Computed values

orthorhombic TaW3S4Se4 (No. 25), antimony replacing selenium (Sb_Se) (next to 3 W), 1 of 8 replaced | MS1 | mean density of states in a window of roughly ±0.4 eV centred on EF 0.439 states/eV per atom
In7AlPSb7 (Pm) | MS1 | mean density of states in a window of roughly ±0.4 eV centred on EF 0.382 states/eV per atom
rhombohedral RhCo3 (No. 166), nickel replacing cobalt (Ni_Co) (site 4 of 4), dopant: Ni, 16.7% | r²SCAN | mean density of states in a window of roughly ±0.4 eV centred on EF 0.867 states/eV per atom | spin polarization around the Fermi energy -57.84 % | total spin moment per cell 11.63 μB | largest atomic spin magnetic moment 2.057 μB
trigonal RuNiCu8Al2 (No. 156), neutral ruthenium antisite on the copper site (Ru_Cu) (site 8 of 8), 36 atoms/cell | GGA-PBEsol | mean density of states in a window of roughly ±0.4 eV centred on EF 0.561 states/eV per atom
rock-salt gallium(II) telluride, phosphorus replacing tellurium (P_Te), 1 of 16 replaced | r²SCAN | mean density of states in a window of roughly ±0.4 eV centred on EF 0.362 states/eV per atom
orthorhombic Au3InBi2 (No. 63) | optB88-vdW | mean density of states in a window of roughly ±0.4 eV centred on EF 0.367 states/eV per atom
Sc3Ru2Cu (P4/mmm) | r²SCAN | mean density of states in a window of roughly ±0.4 eV centred on EF 0.521 states/eV per atom
monoclinic CaAg6In6 (No. 12) | GGA-PBEsol | mean density of states in a window of roughly ±0.4 eV centred on EF 0.337 states/eV per atom